DFT results

Compound	Symmetry	System	Theory	Result
Cs₂TiCl₆ (cesium hexachlorotitanate)	Fm3̄m	[110]–[001] shear strain: +0.75%	PET-OMat-S+D3(BJ) (machine-learned potential)	elastic strain energy 0.036 meV atom⁻¹; stress in shear 0.052 GPa
MgZnSSe	P3m1	biaxial ε∥ = +3%, (0001) plane	PBEsol+U	elastic strain energy 10.99 meV atom⁻¹; mean in-plane stress σ∥ (positive = tensile) 2.784 GPa